First-principles data

We ran DFT-HSE06 on CsKCd₂Sb₂(112̄0) in P3̄m1, trigonal (7.2 Å film) and found that its IP is 4.06 eV.

We ran DFT-PBEsol on the (100) face of copper indium sulfide (CuInS₂) in Pnma, orthorhombic (12.8 Å film) and found that its IP is 5.67 eV. When CuInS2 (I-42d) is measured, the ionisation energy is 5.05 eV.

When CsPdCl₃(110) in Ibam, orthorhombic (8.3 Å film) is calculated with DFT-PBEsol, the IP is 5.58 eV.

When the (010) surface of Sr5N2S2 in C2/m (9.7 Å film) is calculated with HISS, the IP is 3.64 eV.

We ran HISS on a two-dimensional (2D) nanosheet of silicon monoselenide (SiSe) in Cmc2₁, orthorhombic (3 layers) and found that its IP is 5.43 eV.

We ran DFT (LDA) on KScO₂(112̄0) in P6₃/mmc, hexagonal (6.4 Å film) and found that its IP is 3.84 eV.

We ran DFT-PBEsol on the neutral point defect Vac(O) (site 3 of 3) in a sheet of MnTeMoO₆ (36-atom cell) (remark: doubtful) and found that its IP is 5.55 eV.

When the (010) surface of Ga3Al2N2Sb3 in Cm (3.8 Å film) is calculated with DFT-HSE06, the IP is 5.59 eV.

We ran DFT-HSE06 on the (100) surface of LaAgO in P4/nmm (8.0 Å film) and found that its IP is 2.49 eV.

We ran DFT-r2SCAN on Zn₂WO₄(001) in C2/c, monoclinic (4.3 Å film) (remark: doubtful: the cells may differ in a second way, such as a distortion that only some of them made, so their differences needn't come from the stated change) and found that its IP is 5.33 eV.

When the (11-20) surface of InGaAl3P5 in R3m (5.9 Å film) is calculated with DFT-r2SCAN, the IP is 5.73 eV.

We ran HSE06+D3 on a two-dimensional (2D) nanosheet of GaSBr in Pmn2₁, orthorhombic (3 layers) and found that its IP is 7.46 eV.